Simulation summary

Within HSE06 hybrid DFT, a sheet of 2H-Te₂W (2 ML) is found to have an ionization potential (IP) of 4.98 eV.

Si2CGe (Pmn21) was studied in MACE-MPA-0 (machine-learned potential), where its bulk modulus B equals 124 GPa.

AsCu₅O₁₀Sb (P1) was studied in r2SCAN meta-GGA, where its largest on-site spin moment equals 0.688 μB.

a cubic InN(110) slab (7.1 Å slab) was studied in DFT (PBE), where its ionization potential (IP) equals 5.26 eV.

Within DFT (PBE), Au substituting for Ag in Ti2Ag (I4/mmm) (1 in 9) is found to have an electronic DOS in a window of about ±0.4 eV centered on the Fermi energy of 0.763 states/eV per atom.

Within PW91, the (100) surface of TaTiSi2 (Cmmm) (5.4 Å film) is found to have a vacuum work function of 4.17 eV.

Within DFT (PBE), a neutral vacancy on the molybdenum sublattice (site 2 of 2) in Mo₃S₈W (Imm2) (simulation box of 24 atoms) is found to have a largest on-site spin moment of 0.030 μB.

A sheet of Al₂Cl₅F was studied in DFT-LDA, where its theoretical band gap equals 5.34 eV.

N substituting for O in anatase TiO2 (I41/amd) (under +2.4% of biaxial strain in the (001) plane, 25% N) was studied in TPSS, where its net spin magnetization integrated over the cell equals 1 μB and its largest on-site spin moment equals 0.515 μB.

Within DFT-LDA, Cr substituting for V in WVS3Se (P3m1) (1 in 4) (remark: doubtful: it includes the strain energy of another functional's geometry) is found to have a ΔE_sub of 0.68 eV.

Substitutional tellurium on the bromine site in BrClN₂Ti₂ (Pmm2) (1 of 4 replaced) was studied in PBE+D3(BJ), where its a-axis length equals 3.258 angstrom, its unit-cell parameter b equals 3.954 angstrom, its c-axis lattice parameter equals 8.200 angstrom, its average distance from the dopant site to its 2 nearest neighbors equals 2.776 angstrom and its atomic volume change ΔΩ/Ω_0 equals 1.678 %.

Al₂Ga₃InN₆ (P31m) was studied in DFT (PBEsol), where its direction-averaged optical dielectric constant equals 5.725, its long-wavelength index of refraction (isotropic average) equals 2.393 and its birefringence (n_e − n_o) equals 0.029.